Calculated properties

Task: estimate the DFT (LDA) result for a Ni dopant on an Al site (Ni_{Al}) (next to 10 Al) in La-Mn-Al compound LaMnAl11 (space group P-1) (1 out of 22) (remark: doubtful: it includes the strain energy of another functional's geometry).
Answer: ΔE_sub -1.54 eV

Q: What does DFT-HSE06 give for Pt substituting for Rh in Sr5RhAg2 (space group P-1) (1 in 4)?
A: The near-Fermi-level density of states (DOS, window half-width ≈ 0.4 eV) is 0.527 states/eV per atom.

Q: What does DFT-r2SCAN give for a (11-20)-oriented surface of BaPdAs (barium palladium arsenide) (space group P-6m2) (10.8 Å thick layer)?
A: The E_vac − EF is 3.31 eV.

Q: What does DFT-PBEsol give for PtNiCu2 (space group I4/mmm) (remark: doubtful: the cells may be in different spin or electronic states, so their differences needn't come from the stated change)?
A: The near-Fermi-level density of states (DOS, window half-width ≈ 0.4 eV) is 1.369 states/eV per atom.

Task: estimate the r²SCAN+SOC result for a (001)-oriented surface of ZrPtSi2 (zirconium platinum silicide) (space group Cmcm) (5.9 Å thick layer).
Answer: near-Fermi-level density of states (DOS, window half-width ≈ 0.2 eV) 0.632 states/eV per atom

Q: What does PET-MAD-S 1.6 (machine-learned potential) give for the Rh-Sn compound Rh2Sn (space group Pnma)?
A: The E_f is -0.38 eV per atom.

Task: estimate the DFT-PBEsol result for TiV2C2 (titanium vanadium carbide) (space group Immm).
Answer: near-Fermi-level density of states (DOS, window half-width ≈ 0.4 eV) 0.435 states/eV per atom

Task: estimate the PET-MAD-S 1.6 (machine-learned potential) result for Pb2CdS3 (lead cadmium sulfide) (space group Imm2) (remark: without LO-TO splitting).
Answer: maximum zone-center phonon frequency (no LO-TO splitting) 274 cm⁻¹

Q: What does DFT-r2SCAN give for B4GaGeMn10 (space group I422)?
A: The magnetization M is 1.31 μB/atom.

Task: estimate the DFT-r2SCAN result for a Cr dopant on a Fe site (Cr_{Fe}) in BaLa2FeS5 (barium lanthanum iron sulfide) (space group I4/mcm) (1 out of 4).
Answer: a 8.000 Å, cell length c 13.67 Å, ⟨dNN⟩ (dopant site, 4-fold coordination) 2.309 Å and ΔV/V (per-atom volumes) 0.841 %

Q: What does HSE06+D3(BJ) give for Cl2SSr2 (space group C2/m)?
A: The elastic stiffness constant C44 is 11.18 GPa and the Poisson's ratio (Voigt–Reuss–Hill average) is 0.275.

Q: What does DFT-HSE06 give for a Rh dopant on a Co site (Rh_{Co}) in Sc-Co-Sn compound ScCoSn4 (space group Fmmm) (1 out of 4)?
A: The ΔE_sub is -2.14 eV.

Task: estimate the PBEsol+DMFT result for a neutral Kr interstitial in CsPdO6I (space group P312) (27-atom cell).
Answer: largest screened d-shell local moment in the paramagnetic phase 0.029 Bohr magnetons and largest unscreened (instantaneous) d-shell local moment 1.112 Bohr magnetons

Task: estimate the r²SCAN+SOC result for a (11-20)-oriented surface of LaIrGe (lanthanum iridium germanide) (space group P63/mmc) (8.5 Å thick layer).
Answer: theoretical bandgap 0.00 eV
When bulk LaIrGe (tI12 (LaPtSi), I41md) is measured, the band gap is 0 eV (a metal, no gap).

Task: estimate the DFT-r2SCAN result for a neutral Cs-on-Rb antisite defect (Cs_{Rb}) in Cs-Rb-Hg-Sn compound CsRbHgSn (space group Amm2) (calculated in a cell of 32 atoms).
Answer: average outward breathing displacement of the defect's nearest neighbours 0.024 Å and maximum change in position of a host atom 0.149 Å

Q: What does PBEsol+DMFT give for the (0001) surface of MnAu3 (space group P63/mmc) (4.7 Å film) (remark: not the ground state)?
A: The theoretical bandgap is 0.00 eV.